Relaxed structures from a DFT study of interstitial N at the Si core of the basal 30° Shockley partial in SiC (P63mc)

They can include metastable forms and reference structures, such as a clean host or a free molecule. Learned potentials proposed many of the starting structures, and made any amorphous part.

The defect in the perfect supercell (C448NSi448, charge +2, net moment 1 μB), relaxed in r2SCAN:
897
Lattice="18.6574 -20.1532 -1.5388 18.6574 20.1532 1.5388 0 0 12.3107" pbc="T T T"
Si 17.736 -17.585 0.001
C 17.758 -15.712 0
Si 15.978 -15.096 0
Si 21.321 -15.107 0.001
C 15.987 -13.216 0
C 21.322 -13.226 0
Si 14.209 -12.588 0
Si 19.545 -12.587 0
Si 24.878 -12.596 0
C 14.214 -10.697 0
C 19.547 -10.698 0
C 24.877 -10.704 0
Si 10.663 -10.079 -0.001
Si 15.992 -10.072 0
Si 21.324 -10.074 0
Si 26.654 -10.079 0
C 10.665 -8.191 -0.001
C 15.993 -8.186 0
C 21.324 -8.189 0
C 26.654 -8.191 -0.001
Si 7.119 -7.571 -0.002
Si 12.443 -7.558 0
Si 17.771 -7.555 0
Si 23.101 -7.558 0
Si 28.43 -7.56 -0.001
C 7.121 -5.674 -0.001
C 12.443 -5.664 0
C 17.771 -5.662 0
C 23.101 -5.664 -0.001
C 28.431 -5.665 -0.001
Si 5.355 -5.068 -0.007
Si 10.67 -5.043 -0.001
Si 15.996 -5.038 0
Si 21.324 -5.039 0
Si 26.652 -5.041 -0.001
Si 31.98 -5.043 -0.002
C 5.342 -3.173 0.01
C 10.668 -3.154 0
C 15.995 -3.151 0
C 21.324 -3.152 -0.001
C 26.653 -3.153 -0.001
C 31.984 -3.152 -0.002
Si 3.6 -2.551 -0.025
Si 8.899 -2.524 -0.001
Si 14.221 -2.52 0
Si 19.548 -2.52 0
Si 24.875 -2.521 -0.001
Si 30.2 -2.521 -0.002
C 3.618 -0.659 -0.014
C 8.896 -0.629 -0.002
C 14.218 -0.626 0
C 19.546 -0.626 0
C 24.874 -0.627 -0.001
C 30.196 -0.626 -0.002
C 35.454 -0.628 -0.03
Si 10.675 -0.002 -0.001
Si 15.996 -0.002 0
Si 21.322 -0.003 -0.001
Si 26.647 -0.003 -0.001
C 15.099 -15.731 1.54
C 20.432 -15.737 1.538
Si 18.65 -15.098 1.544
C 13.323 -13.223 1.539
C 18.656 -13.218 1.54
C 23.987 -13.231 1.539
Si 16.877 -12.585 1.539
Si 22.212 -12.593 1.539
C 11.55 -10.701 1.539
C 16.881 -10.696 1.539
C 22.212 -10.702 1.539
Si 13.326 -10.074 1.539
Si 18.658 -10.072 1.539
Si 23.989 -10.077 1.539
C 8.002 -8.195 1.539
C 13.328 -8.187 1.539
C 18.659 -8.187 1.539
C 23.989 -8.19 1.538
C 29.32 -8.191 1.538
Si 9.781 -7.563 1.539
Si 15.106 -7.555 1.539
Si 20.436 -7.556 1.539
Si 25.766 -7.559 1.538
C 9.781 -5.667 1.539
C 15.107 -5.662 1.539
C 20.436 -5.663 1.538
C 25.766 -5.665 1.538
C 31.097 -5.665 1.537
Si 8.011 -5.05 1.539
Si 13.332 -5.04 1.539
Si 18.66 -5.038 1.539
Si 23.988 -5.04 1.538
Si 29.316 -5.042 1.538
C 8.008 -3.159 1.539
C 13.331 -3.152 1.539
C 18.659 -3.151 1.539
C 23.988 -3.152 1.538
C 29.318 -3.152 1.538
Si 6.248 -2.528 1.54
Si 11.559 -2.521 1.539
Si 16.884 -2.52 1.539
Si 22.211 -2.521 1.538
Si 27.538 -2.521 1.538
Si 32.861 -2.52 1.537
C 1.386 -1.075 1.537
C 6.245 -0.634 1.541
C 11.556 -0.627 1.539
C 16.882 -0.626 1.539
C 22.21 -0.626 1.538
C 27.537 -0.627 1.538
C 32.849 -0.623 1.537
C 0.378 -0.232 1.535
Si 8.025 -0.002 1.54
Si 13.334 -0.002 1.539
Si 18.659 -0.003 1.538
Si 23.985 -0.003 1.538
Si 29.307 -0.001 1.538
Si 34.601 0.013 1.536
C 2.651 1.855 1.543
C 8.002 1.884 1.54
C 13.329 1.886 1.539
C 18.658 1.886 1.538
C 23.986 1.886 1.538
C 29.313 1.887 1.538
C 34.638 1.896 1.538
Si 4.456 2.523 1.541
Si 9.783 2.519 1.539
Si 15.107 2.517 1.539
Si 20.434 2.515 1.538
Si 25.761 2.516 1.538
Si 31.084 2.523 1.538
C 4.438 4.407 1.54
C 9.774 4.412 1.539
C 15.104 4.412 1.538
C 20.434 4.411 1.538
C 25.763 4.411 1.538
C 31.092 4.416 1.538
Si 8 5.038 1.539
Si 13.329 5.035 1.539
Si 18.657 5.032 1.538
Si 23.986 5.032 1.538
Si 29.313 5.038 1.538
C 7.996 6.924 1.539
C 13.327 6.924 1.538
C 18.658 6.923 1.538
C 23.988 6.922 1.538
C 29.317 6.926 1.538
Si 22.212 7.548 1.538
Si 11.551 7.555 1.539
Si 16.881 7.551 1.538
Si 27.54 7.554 1.538
C 11.55 9.45 1.538
C 16.881 9.448 1.538
C 22.214 9.446 1.537
C 27.543 9.449 1.538
Si 13.326 10.071 1.538
Si 18.658 10.062 1.537
Si 23.993 10.061 1.536
C 13.328 11.962 1.538
C 18.66 11.958 1.536
C 23.996 11.953 1.535
Si 15.102 12.588 1.537
Si 20.439 12.568 1.536
C 15.105 14.488 1.537
C 20.445 14.481 1.543
Si 18.646 15.061 1.527
C 18.674 16.957 1.539
Si 16.874 17.623 1.54
C 18.619 -18.165 1.579
Si 20.427 -17.621 1.556
Si 2.91 0.008 1.552
Si 17.736 -17.57 3.118
C 17.755 -15.701 3.093
Si 15.976 -15.092 3.082
Si 21.324 -15.109 3.08
C 15.986 -13.213 3.078
C 21.322 -13.226 3.078
Si 14.208 -12.586 3.078
Si 19.546 -12.586 3.079
Si 24.878 -12.596 3.078
C 14.214 -10.696 3.078
C 19.547 -10.697 3.078
C 24.877 -10.704 3.077
Si 10.663 -10.079 3.078
Si 15.992 -10.071 3.078
Si 21.324 -10.074 3.078
Si 26.654 -10.079 3.077
C 10.665 -8.191 3.078
C 15.993 -8.186 3.078
C 21.324 -8.188 3.077
C 26.654 -8.191 3.077
Si 7.119 -7.572 3.079
Si 12.443 -7.558 3.078
Si 17.771 -7.555 3.078
Si 23.101 -7.558 3.077
Si 28.43 -7.56 3.077
C 7.121 -5.674 3.079
C 12.443 -5.664 3.078
C 17.771 -5.662 3.077
C 23.101 -5.664 3.077
C 28.431 -5.665 3.077
Si 5.355 -5.068 3.085
Si 10.67 -5.043 3.079
Si 15.996 -5.038 3.078
Si 21.324 -5.039 3.077
Si 26.652 -5.041 3.077
Si 31.98 -5.043 3.076
C 5.343 -3.173 3.068
C 10.668 -3.154 3.078
C 15.995 -3.151 3.078
C 21.324 -3.152 3.077
C 26.653 -3.153 3.077
C 31.985 -3.152 3.076
Si 3.602 -2.55 3.105
Si 8.899 -2.524 3.079
Si 14.221 -2.52 3.078
Si 19.548 -2.52 3.077
Si 24.875 -2.521 3.077
Si 30.201 -2.521 3.077
C 3.629 -0.658 3.107
C 8.896 -0.629 3.081
C 14.218 -0.626 3.078
C 19.546 -0.626 3.077
C 24.874 -0.627 3.077
C 30.197 -0.626 3.078
C 35.471 -0.624 3.095
Si 5.402 -0.002 3.098
Si 10.675 -0.002 3.08
Si 15.996 -0.002 3.078
Si 21.322 -0.003 3.077
Si 26.647 -0.003 3.077
Si 31.962 0.003 3.079
C 5.337 1.88 3.08
C 10.665 1.886 3.079
C 15.993 1.886 3.078
C 21.322 1.886 3.077
C 26.65 1.886 3.077
C 31.976 1.89 3.078
Si 7.121 2.521 3.079
Si 12.444 2.518 3.078
Si 17.77 2.516 3.077
Si 23.098 2.515 3.077
Si 28.423 2.519 3.077
Si 33.743 2.532 3.082
C 7.108 4.411 3.078
C 12.439 4.412 3.078
C 17.769 4.411 3.077
C 23.099 4.411 3.077
C 28.427 4.413 3.077
Si 5.333 5.039 3.08
Si 10.665 5.037 3.078
Si 15.993 5.034 3.077
Si 21.322 5.032 3.077
Si 26.65 5.034 3.077
Si 31.975 5.044 3.078
C 10.662 6.924 3.078
C 15.992 6.924 3.077
C 21.323 6.922 3.077
C 26.653 6.923 3.077
Si 19.546 7.548 3.077
Si 24.877 7.55 3.077
Si 8.886 7.556 3.078
Si 14.215 7.553 3.077
Si 30.203 7.559 3.077
C 8.885 9.45 3.078
C 14.215 9.449 3.077
C 19.548 9.447 3.077
C 24.879 9.446 3.077
Si 10.662 10.073 3.077
Si 15.99 10.066 3.077
Si 21.326 10.058 3.077
Si 26.657 10.068 3.077
C 15.991 11.958 3.076
C 21.331 11.955 3.077
Si 12.437 12.592 3.077
Si 17.765 12.574 3.076
Si 23.119 12.559 3.077
C 17.768 14.472 3.076
C 23.132 14.46 3.077
Si 21.373 14.995 3.077
Si 15.987 15.104 3.076
N 21.411 16.857 3.077
C 15.994 17.004 3.076
Si 19.64 17.347 3.066
Si 37.144 0.156 3.242
Si 18.645 -20.141 4.629
C 18.649 -18.254 4.621
Si 20.43 -17.626 4.622
C 15.095 -15.731 4.619
C 20.43 -15.737 4.616
Si 18.655 -15.093 4.625
C 13.323 -13.223 4.617
C 18.658 -13.214 4.62
C 23.988 -13.23 4.617
Si 16.878 -12.584 4.618
Si 22.213 -12.593 4.617
C 11.55 -10.7 4.617
C 16.881 -10.695 4.617
C 22.212 -10.702 4.617
Si 13.326 -10.074 4.617
Si 18.658 -10.071 4.617
Si 23.989 -10.077 4.616
C 8.001 -8.194 4.618
C 13.329 -8.187 4.617
C 18.659 -8.186 4.616
C 23.989 -8.191 4.616
C 29.32 -8.191 4.616
Si 9.78 -7.562 4.617
Si 15.106 -7.555 4.617
Si 20.436 -7.555 4.616
Si 25.766 -7.559 4.616
C 9.78 -5.667 4.617
C 15.107 -5.662 4.617
C 20.436 -5.663 4.616
C 25.766 -5.665 4.616
C 31.097 -5.665 4.615
Si 8.009 -5.048 4.619
Si 13.332 -5.039 4.617
Si 18.66 -5.038 4.616
Si 23.988 -5.04 4.616
Si 29.316 -5.042 4.615
C 8.003 -3.158 4.615
C 13.331 -3.151 4.617
C 18.659 -3.151 4.616
C 23.988 -3.152 4.616
C 29.318 -3.153 4.615
Si 6.237 -2.528 4.625
Si 11.558 -2.521 4.618
Si 16.884 -2.52 4.617
Si 22.211 -2.521 4.616
Si 27.538 -2.521 4.616
Si 32.868 -2.522 4.614
C 0.873 -0.608 4.594
C 6.246 -0.634 4.633
C 11.556 -0.627 4.619
C 16.883 -0.625 4.616
C 22.21 -0.627 4.616
C 27.536 -0.627 4.616
C 32.847 -0.625 4.622
Si 2.667 0.005 4.617
Si 8.022 -0.002 4.625
Si 13.334 -0.002 4.617
Si 18.659 -0.003 4.616
Si 23.985 -0.003 4.615
Si 29.307 -0.001 4.617
Si 34.599 0.01 4.646
C 2.665 1.884 4.615
C 8.001 1.884 4.619
C 13.329 1.886 4.617
C 18.658 1.886 4.616
C 23.986 1.886 4.616
C 29.312 1.887 4.616
C 34.635 1.899 4.624
Si 4.449 2.521 4.62
Si 9.781 2.519 4.618
Si 15.107 2.517 4.617
Si 20.434 2.515 4.616
Si 25.76 2.516 4.615
Si 31.083 2.523 4.617
C 4.441 4.41 4.617
C 9.774 4.412 4.617
C 15.104 4.412 4.616
C 20.434 4.411 4.616
C 25.763 4.411 4.616
C 31.091 4.416 4.616
Si 8 5.038 4.618
Si 13.329 5.035 4.617
Si 18.658 5.032 4.616
Si 23.986 5.032 4.616
Si 29.312 5.039 4.616
C 7.996 6.924 4.617
C 13.327 6.924 4.616
C 18.658 6.923 4.616
C 23.988 6.922 4.616
C 29.317 6.926 4.616
Si 22.212 7.548 4.616
Si 11.551 7.555 4.617
Si 16.881 7.551 4.616
Si 27.54 7.554 4.616
C 11.55 9.45 4.616
C 16.881 9.448 4.616
C 22.214 9.446 4.617
C 27.543 9.449 4.617
Si 13.326 10.071 4.616
Si 18.658 10.062 4.617
Si 23.993 10.061 4.618
C 13.328 11.962 4.615
C 18.66 11.958 4.617
C 23.996 11.953 4.62
Si 15.102 12.588 4.616
Si 20.439 12.568 4.618
C 15.105 14.488 4.615
C 20.447 14.481 4.611
Si 18.649 15.063 4.623
C 18.682 16.96 4.604
Si 16.881 17.625 4.607
C 16.004 17 6.148
C 21.323 16.998 6.133
Si 19.544 17.637 6.141
Si 17.757 -17.619 6.156
C 17.764 -15.729 6.156
Si 15.983 -15.103 6.155
Si 21.324 -15.11 6.156
C 15.99 -13.22 6.155
C 21.322 -13.226 6.156
Si 14.211 -12.589 6.155
Si 19.548 -12.583 6.156
Si 24.878 -12.596 6.156
C 14.215 -10.698 6.155
C 19.548 -10.695 6.156
C 24.877 -10.704 6.155
Si 10.663 -10.079 6.155
Si 15.992 -10.071 6.155
Si 21.325 -10.073 6.155
Si 26.654 -10.079 6.155
C 10.664 -8.19 6.156
C 15.994 -8.186 6.155
C 21.325 -8.188 6.155
C 26.654 -8.191 6.155
Si 7.114 -7.565 6.156
Si 12.442 -7.557 6.156
Si 17.771 -7.554 6.155
Si 23.101 -7.557 6.155
Si 28.43 -7.56 6.155
C 7.112 -5.667 6.155
C 12.442 -5.663 6.156
C 17.771 -5.662 6.155
C 23.101 -5.664 6.155
C 28.431 -5.665 6.154
Si 5.34 -5.049 6.158
Si 10.669 -5.042 6.156
Si 15.996 -5.038 6.155
Si 21.324 -5.039 6.155
Si 26.652 -5.041 6.154
Si 31.982 -5.043 6.154
C 5.332 -3.156 6.154
C 10.666 -3.153 6.156
C 15.995 -3.151 6.155
C 21.324 -3.152 6.155
C 26.653 -3.153 6.154
C 31.987 -3.153 6.153
Si 3.563 -2.521 6.157
Si 8.895 -2.523 6.158
Si 14.221 -2.52 6.156
Si 19.548 -2.52 6.155
Si 24.874 -2.521 6.154
Si 30.202 -2.521 6.154
C 3.55 -0.628 6.153
C 8.895 -0.629 6.161
C 14.219 -0.626 6.156
C 19.546 -0.626 6.155
C 24.873 -0.627 6.154
C 30.195 -0.626 6.156
C 35.531 -0.621 6.155
Si 5.338 -0.001 6.159
Si 10.674 -0.002 6.158
Si 15.996 -0.002 6.155
Si 21.322 -0.003 6.155
Si 26.646 -0.003 6.154
Si 31.961 0.002 6.161
C 5.331 1.883 6.157
C 10.665 1.886 6.157
C 15.994 1.886 6.155
C 21.322 1.886 6.155
C 26.649 1.886 6.154
C 31.972 1.89 6.157
Si 7.114 2.519 6.157
Si 12.444 2.518 6.156
Si 17.771 2.516 6.155
Si 23.098 2.515 6.155
Si 28.421 2.519 6.154
Si 33.74 2.532 6.161
C 7.107 4.41 6.156
C 12.439 4.412 6.155
C 17.769 4.411 6.155
C 23.099 4.411 6.155
C 28.426 4.413 6.154
Si 5.333 5.039 6.157
Si 10.664 5.037 6.156
Si 15.993 5.034 6.155
Si 21.322 5.032 6.155
Si 26.649 5.035 6.155
Si 31.973 5.045 6.156
C 10.662 6.924 6.155
C 15.992 6.924 6.155
C 21.323 6.922 6.155
C 26.652 6.924 6.155
Si 19.546 7.549 6.155
Si 8.886 7.556 6.156
Si 14.215 7.553 6.155
Si 24.876 7.55 6.156
Si 30.203 7.559 6.155
C 8.885 9.45 6.155
C 14.216 9.449 6.155
C 19.548 9.447 6.155
C 24.879 9.446 6.157
Si 10.662 10.073 6.155
Si 15.991 10.068 6.155
Si 21.325 10.063 6.156
Si 26.657 10.069 6.156
C 15.992 11.96 6.154
C 21.327 11.958 6.156
Si 12.437 12.592 6.154
Si 17.767 12.578 6.159
Si 23.106 12.581 6.157
C 17.77 14.477 6.16
C 23.106 14.483 6.155
Si 15.99 15.105 6.155
Si 21.332 15.095 6.159
C 18.649 -18.256 7.691
Si 20.43 -17.627 7.693
C 15.095 -15.731 7.692
C 20.43 -15.738 7.697
Si 18.655 -15.095 7.688
C 13.323 -13.223 7.694
C 18.658 -13.216 7.692
C 23.988 -13.23 7.695
Si 16.878 -12.585 7.693
Si 22.213 -12.593 7.695
C 11.55 -10.701 7.694
C 16.881 -10.695 7.694
C 22.212 -10.702 7.694
Si 13.327 -10.074 7.694
Si 18.658 -10.071 7.694
Si 23.989 -10.077 7.694
C 7.999 -8.192 7.694
C 13.329 -8.187 7.694
C 18.659 -8.186 7.694
C 23.989 -8.191 7.694
C 29.32 -8.191 7.693
Si 9.778 -7.561 7.694
Si 15.106 -7.555 7.694
Si 20.436 -7.556 7.694
Si 25.766 -7.559 7.694
C 9.776 -5.665 7.694
C 15.107 -5.662 7.694
C 20.436 -5.663 7.694
C 25.766 -5.665 7.693
C 31.097 -5.665 7.692
Si 8.004 -5.045 7.694
Si 13.332 -5.039 7.694
Si 18.66 -5.038 7.694
Si 23.988 -5.04 7.694
Si 29.316 -5.043 7.693
C 7.998 -3.154 7.695
C 13.33 -3.151 7.694
C 18.66 -3.151 7.694
C 23.988 -3.152 7.693
C 29.319 -3.153 7.692
Si 6.227 -2.523 7.695
Si 11.558 -2.521 7.695
Si 16.884 -2.52 7.694
Si 22.211 -2.521 7.694
Si 27.538 -2.522 7.693
Si 32.868 -2.52 7.692
C 0.887 -0.623 7.693
C 6.218 -0.629 7.697
C 11.557 -0.627 7.695
C 16.883 -0.626 7.694
C 22.21 -0.627 7.694
C 27.534 -0.627 7.693
C 32.864 -0.624 7.692
Si 2.665 0.003 7.696
Si 8.004 -0.002 7.696
Si 13.335 -0.002 7.695
Si 18.659 -0.003 7.694
Si 23.985 -0.003 7.693
Si 29.303 -0.001 7.692
Si 34.633 0.007 7.692
C 2.663 1.887 7.696
C 7.997 1.884 7.695
C 13.329 1.886 7.694
C 18.658 1.886 7.694
C 23.986 1.885 7.693
C 29.31 1.887 7.693
C 34.64 1.895 7.693
Si 4.445 2.521 7.696
Si 9.778 2.518 7.695
Si 15.107 2.517 7.694
Si 20.434 2.515 7.694
Si 25.76 2.516 7.693
Si 31.079 2.524 7.693
C 4.441 4.411 7.695
C 9.773 4.411 7.694
C 15.104 4.412 7.694
C 20.434 4.411 7.694
C 25.763 4.411 7.694
C 31.088 4.417 7.694
Si 7.999 5.037 7.695
Si 13.329 5.035 7.694
Si 18.658 5.033 7.694
Si 23.986 5.033 7.694
Si 29.311 5.039 7.694
C 7.996 6.923 7.694
C 13.327 6.924 7.694
C 18.657 6.923 7.694
C 23.988 6.923 7.694
C 29.316 6.927 7.694
Si 22.211 7.55 7.694
Si 11.551 7.555 7.694
Si 16.881 7.552 7.694
Si 27.54 7.554 7.694
C 11.55 9.45 7.694
C 16.882 9.449 7.693
C 22.213 9.448 7.694
C 27.543 9.45 7.694
Si 13.327 10.072 7.694
Si 18.658 10.066 7.695
Si 23.991 10.067 7.694
C 13.328 11.962 7.693
C 18.66 11.959 7.695
C 23.992 11.96 7.695
Si 15.102 12.59 7.693
Si 20.436 12.585 7.695
C 15.106 14.488 7.692
C 20.438 14.488 7.692
Si 18.66 15.109 7.693
C 18.664 17.007 7.683
Si 16.879 17.633 7.692
Si 17.736 -17.576 9.196
C 17.756 -15.705 9.221
Si 15.976 -15.094 9.229
Si 21.323 -15.111 9.234
C 15.986 -13.215 9.232
C 21.322 -13.227 9.234
Si 14.209 -12.587 9.232
Si 19.546 -12.587 9.232
Si 24.878 -12.596 9.233
C 14.214 -10.696 9.233
C 19.547 -10.697 9.233
C 24.877 -10.704 9.233
Si 10.663 -10.079 9.232
Si 15.992 -10.072 9.233
Si 21.324 -10.074 9.233
Si 26.654 -10.079 9.233
C 10.664 -8.19 9.232
C 15.994 -8.186 9.233
C 21.324 -8.188 9.233
C 26.654 -8.191 9.232
Si 7.114 -7.565 9.232
Si 12.442 -7.557 9.232
Si 17.771 -7.554 9.233
Si 23.101 -7.558 9.233
Si 28.43 -7.56 9.232
C 7.112 -5.667 9.233
C 12.442 -5.663 9.233
C 17.771 -5.662 9.233
C 23.101 -5.664 9.232
C 28.431 -5.665 9.232
Si 5.34 -5.049 9.23
Si 10.669 -5.042 9.232
Si 15.996 -5.038 9.233
Si 21.324 -5.039 9.233
Si 26.652 -5.042 9.232
Si 31.981 -5.044 9.231
C 5.332 -3.156 9.236
C 10.665 -3.153 9.233
C 15.995 -3.151 9.233
C 21.324 -3.152 9.232
C 26.653 -3.153 9.232
C 31.986 -3.153 9.23
Si 3.562 -2.521 9.233
Si 8.894 -2.523 9.232
Si 14.221 -2.52 9.233
Si 19.548 -2.52 9.233
Si 24.875 -2.521 9.232
Si 30.201 -2.522 9.231
C 3.547 -0.629 9.242
C 8.893 -0.629 9.23
C 14.219 -0.626 9.233
C 19.546 -0.626 9.233
C 24.873 -0.627 9.232
C 30.194 -0.626 9.228
C 35.528 -0.622 9.228
Si 5.336 -0.001 9.234
Si 10.673 -0.002 9.232
Si 15.997 -0.002 9.233
Si 21.322 -0.003 9.232
Si 26.646 -0.003 9.232
Si 31.958 0.002 9.223
Si 37.3 0.011 9.218
C 5.33 1.883 9.235
C 10.664 1.885 9.233
C 15.994 1.886 9.233
C 21.322 1.886 9.232
C 26.649 1.886 9.232
C 31.971 1.89 9.229
Si 7.113 2.519 9.234
Si 12.443 2.518 9.233
Si 17.771 2.516 9.233
Si 23.098 2.515 9.232
Si 28.421 2.519 9.232
Si 33.739 2.532 9.226
C 7.107 4.41 9.234
C 12.439 4.412 9.233
C 17.769 4.411 9.232
C 23.099 4.411 9.232
C 28.426 4.413 9.233
Si 5.333 5.039 9.233
Si 10.664 5.036 9.233
Si 15.993 5.034 9.233
Si 21.322 5.032 9.232
Si 26.649 5.035 9.232
Si 31.973 5.045 9.232
C 10.662 6.924 9.233
C 15.992 6.924 9.232
C 21.323 6.923 9.232
C 26.652 6.924 9.232
Si 19.546 7.55 9.232
Si 8.886 7.556 9.233
Si 14.216 7.554 9.233
Si 24.876 7.551 9.232
Si 30.203 7.559 9.232
C 8.885 9.45 9.233
C 19.548 9.447 9.232
C 24.878 9.448 9.232
C 14.216 9.45 9.232
Si 10.662 10.073 9.233
Si 15.992 10.07 9.232
Si 21.324 10.067 9.232
Si 26.656 10.07 9.233
C 15.994 11.963 9.232
C 21.325 11.961 9.232
Si 12.437 12.592 9.232
Si 17.769 12.589 9.232
Si 23.104 12.586 9.233
C 17.773 14.491 9.231
C 23.103 14.486 9.233
Si 15.991 15.11 9.231
Si 21.329 15.105 9.232
C 15.995 17.003 9.23
C 21.323 17 9.233
Si 19.546 17.633 9.231
C 18.62 -18.177 10.738
Si 34.59 0.009 10.735
Si 20.426 -17.627 10.761
C 15.098 -15.731 10.77
C 20.431 -15.741 10.776
Si 18.651 -15.099 10.769
C 13.324 -13.223 10.771
C 18.657 -13.219 10.771
C 23.987 -13.231 10.773
Si 16.877 -12.586 10.771
Si 22.212 -12.593 10.772
C 11.55 -10.701 10.771
C 16.881 -10.696 10.772
C 22.212 -10.702 10.772
Si 13.326 -10.074 10.771
Si 18.658 -10.072 10.772
Si 23.989 -10.077 10.772
C 8.001 -8.194 10.77
C 13.328 -8.187 10.771
C 18.659 -8.187 10.772
C 23.989 -8.191 10.772
C 29.32 -8.191 10.771
Si 9.78 -7.562 10.771
Si 15.106 -7.555 10.772
Si 20.436 -7.556 10.772
Si 25.766 -7.559 10.771
C 9.779 -5.666 10.771
C 15.107 -5.662 10.772
C 20.436 -5.663 10.771
C 25.766 -5.665 10.771
C 31.097 -5.665 10.77
Si 8.009 -5.048 10.769
Si 13.332 -5.039 10.771
Si 18.66 -5.038 10.772
Si 23.988 -5.04 10.771
Si 29.316 -5.042 10.77
C 8.002 -3.158 10.774
C 13.331 -3.151 10.772
C 18.659 -3.151 10.772
C 23.988 -3.152 10.771
C 29.318 -3.153 10.77
Si 6.236 -2.528 10.765
Si 11.558 -2.521 10.771
Si 16.884 -2.52 10.772
Si 22.211 -2.521 10.771
Si 27.538 -2.521 10.771
Si 32.865 -2.523 10.769
C 0.867 -0.612 10.792
C 6.241 -0.634 10.762
C 11.556 -0.627 10.771
C 16.883 -0.626 10.772
C 22.21 -0.627 10.771
C 27.536 -0.627 10.77
C 32.841 -0.626 10.759
Si 2.661 0.002 10.778
Si 8.019 -0.002 10.767
Si 13.334 -0.002 10.771
Si 18.659 -0.003 10.772
Si 23.985 -0.003 10.771
Si 29.306 -0.001 10.769
C 2.664 1.881 10.777
C 8 1.884 10.772
C 13.329 1.886 10.772
C 18.658 1.886 10.771
C 23.986 1.885 10.771
C 29.312 1.887 10.771
C 34.633 1.898 10.762
Si 4.447 2.52 10.771
Si 9.781 2.519 10.772
Si 15.107 2.517 10.771
Si 20.434 2.515 10.771
Si 25.76 2.516 10.771
Si 31.083 2.523 10.769
C 4.44 4.409 10.773
C 9.774 4.412 10.772
C 15.104 4.412 10.771
C 20.434 4.411 10.771
C 25.763 4.411 10.771
C 31.091 4.416 10.771
Si 7.999 5.037 10.771
Si 13.329 5.035 10.771
Si 18.658 5.033 10.771
Si 23.986 5.033 10.771
Si 29.312 5.039 10.771
C 7.996 6.923 10.772
C 13.327 6.924 10.771
C 18.657 6.923 10.771
C 23.988 6.923 10.771
C 29.317 6.926 10.771
Si 22.211 7.55 10.771
Si 11.551 7.555 10.771
Si 16.881 7.552 10.771
Si 27.54 7.554 10.771
C 11.55 9.45 10.771
C 16.882 9.449 10.771
C 22.213 9.448 10.77
C 27.543 9.449 10.771
Si 13.327 10.072 10.771
Si 18.658 10.065 10.77
Si 23.991 10.067 10.771
C 13.328 11.962 10.771
C 18.66 11.959 10.769
C 23.992 11.96 10.771
Si 15.102 12.589 10.77
Si 20.436 12.584 10.77
C 15.105 14.488 10.769
C 20.437 14.488 10.772
Si 18.659 15.108 10.769
C 18.662 17.006 10.776
Si 16.877 17.633 10.768
Si 37.127 0.139 12.143
Si 5.396 -0.002 12.298
Si 31.961 0.003 12.306
C 5.335 1.879 12.312
C 10.665 1.886 12.311
C 15.993 1.886 12.31
C 21.322 1.886 12.31
C 26.65 1.886 12.31
C 31.975 1.89 12.308
Si 7.12 2.521 12.311
Si 12.444 2.518 12.311
Si 17.77 2.516 12.31
Si 23.098 2.515 12.31
Si 28.423 2.519 12.31
Si 33.743 2.532 12.305
C 7.108 4.411 12.312
C 12.439 4.412 12.311
C 17.769 4.411 12.31
C 23.099 4.411 12.31
C 28.427 4.413 12.31
Si 5.333 5.038 12.31
Si 10.665 5.037 12.311
Si 15.993 5.034 12.31
Si 21.322 5.032 12.31
Si 26.65 5.034 12.31
Si 31.975 5.044 12.31
C 10.662 6.924 12.311
C 15.992 6.924 12.31
C 21.323 6.922 12.31
C 26.653 6.923 12.31
Si 19.546 7.549 12.309
Si 8.886 7.556 12.311
Si 14.215 7.553 12.31
Si 24.877 7.55 12.309
Si 30.203 7.559 12.31
C 8.885 9.45 12.31
C 14.215 9.449 12.31
C 19.547 9.447 12.309
C 24.879 9.446 12.308
Si 10.662 10.073 12.31
Si 15.991 10.067 12.309
Si 21.325 10.063 12.309
Si 26.657 10.069 12.309
C 15.992 11.959 12.309
C 21.326 11.958 12.308
Si 12.437 12.592 12.309
Si 17.767 12.577 12.304
Si 23.106 12.58 12.308
C 17.769 14.475 12.301
C 23.105 14.483 12.311
Si 15.988 15.104 12.307
Si 21.331 15.095 12.306
C 16 16.997 12.31
C 21.321 16.998 12.332
Si 19.541 17.635 12.318
